Compound; Theory; Remark; Result; experimental value
CuI(110) [F-43m]/CuInS2(101) [I-42d]; r2SCAN+rVV10; this method missed its lab check; "valence band offset of the film with respect to the substrate 0.48 eV; conduction band offset of the film with respect to the substrate 1.66 eV"; the interface of CuI with CuInS2: valence band offset = 0.1 eV (in size, core-level XPS)
YF3(010) [Pnma]/GeTe(100) [Fm-3m]; r2SCAN+rVV10 with HSE06 band edges; -; "valence band offset of the film with respect to the substrate -6.72 eV; conduction band offset of the film with respect to the substrate 3.32 eV"; -
Ba2ZnBi2(010) [Ibam]/Ga2O3(01-12) [R-3c]; r2SCAN+rVV10 with HSE06 band edges; -; "valence band offset of the film with respect to the substrate 4.10 eV; conduction band offset of the film with respect to the substrate -0.50 eV"; -
AlGaAs2(100) [P-4m2] [zincblende (110)]/P2O5(100) [Pnma]; r2SCAN+rVV10 with HSE06 band edges; -; "valence band offset of the film with respect to the substrate 4.26 eV; conduction band offset of the film with respect to the substrate -1.60 eV"; -
SrHfO3(010) [Pnma]/PbS(100) [Fm-3m]; r2SCAN+rVV10 with HSE06 band edges; -; valence band offset of the film with respect to the substrate -2.70 eV; -
SrTiO3(100) [Pm-3m]/Ge(100) [Fd-3m]; r2SCAN+rVV10 with HSE06 band edges; this method missed its lab check; "valence band offset of the film with respect to the substrate -3.10 eV; conduction band offset of the film with respect to the substrate -0.44 eV"; -
CdZnTe2(112) [P-4m2] [zincblende (110)]/CdSnAs2(110) [I-42d], fit 2; r2SCAN+rVV10 with dielectric-dependent hybrid r2SCAN band edges; not checked against measurements; "valence band offset of the film with respect to the substrate -0.29 eV; conduction band offset of the film with respect to the substrate 1.33 eV"; -
GaAs(110) [F-43m]/SiGe(110) [F-43m], fit 2; r2SCAN+rVV10 with HSE06 band edges; this method missed its lab check; "valence band offset of the film with respect to the substrate -0.29 eV; conduction band offset of the film with respect to the substrate 0.01 eV"; -